GFN1-xTB (tight binding) run on GeSi2C3 (P63mc), under biaxial strain of -1.6% in the (11-20) plane finished: electron effective mass = 0.61 m_e
PBE+D3(BJ) run on CuSbTe2 (Pnma) (remark: doubtful: the gap is so narrow that the bands may be inverted) finished: electron effective mass = 0.32 m_e
PBEsol run on BaSnTi2O6 (Pmm2) (remark: doubtful) finished: electron effective mass = 0.80 m_e
mBJ run on SiGeO4 (P21/c), +2.25% biaxial strain in the (001) plane, other dimensions held finished: electron effective mass = 0.38 m_e
PBE run on WMo3Te8 (Imm2), under biaxial strain of +1% in the (010) plane (remark: doubtful) finished: electron effective mass = 0.51 m_e
PBE run on GaAlS3 (R-3) finished: electron effective mass = 0.13 m_e
PBE run on Sr2CdP2 (Ibam) finished: electron effective mass = 0.90 m_e
LDA run on Na6CdCl8 (Fm-3m) finished: electron effective mass = 0.44 m_e
GLLB-SC run on HgZnS2 (P63mc) finished: electron effective mass = 0.12 m_e
PBEsol run on CuAlSi2O6 (C2/c) finished: electron effective mass = 0.66 m_e
GLLB-SC run on α-quartz silicon(IV) oxide, external pressure of 20 GPa finished: electron effective mass = 0.49 m_e [expt.: SiO2 (amorphous): electron mass 0.5 m_e (film, tunnelling effective mass, thermally grown thin oxide, Fowler-Nordheim tunnelling)]
r2SCAN run on Al3InN4 (Cm), +0.75% [010] uniaxial strain finished: electron effective mass = 0.26 m_e
TPSS run on marcasite-type RuP2 (Pnnm), +1% uniaxial strain along [100] finished: electron effective mass = 0.66 m_e
WC run on SiGe (P-3m1), -1.5% [0001] uniaxial strain finished: electron effective mass = 0.24 m_e
r2SCAN run on Al2BN3 (P63mc), external pressure of 12 GPa finished: electron effective mass = 0.50 m_e
GFN1-xTB (tight binding) run on TiSnPt2S8 (C2/m) (remark: doubtful: it relaxed to a cell whose proportions differ from the given one's by over 8%) finished: electron effective mass = 0.92 m_e
PBE+D3(BJ) run on HfS2 (P63mc) finished: electron effective mass = 0.56 m_e
r2SCAN run on KO4I (I41/a) finished: electron effective mass = 0.74 m_e
PBE run on Al3PAs2 (P3m1), sheared by +3% between the [11-20] and [0001] axes finished: electron effective mass = 0.34 m_e
mBJ run on In4SbAs2P (P-42m) finished: electron effective mass = 0.05 m_e
PBEsol run on barium copper sulfide fluoride (BaCuSF) (P4/nmm) finished: electron effective mass = 0.49 m_e
AM05 run on Ba2BiTaO6 (Pmm2) (remark: doubtful) finished: electron effective mass = 1.11 m_e
PBEsol+U run on Ba2TiZrO6 (P4/mmm), -2% [100] uniaxial strain finished: electron effective mass = 0.61 m_e
PBE run on yttrium orthotantalate (YTaO4) (I-4m2) (remark: doubtful) finished: electron effective mass = 0.49 m_e